compound	symmetry	case	functional	surface energy γ [J/m²]
B19 MgCd	-	(0 0 1)-oriented surface	r2SCAN	0.64
Mn$_{2}$Ni	Pnma	(0 0 1)-oriented surface	r2SCAN	2.01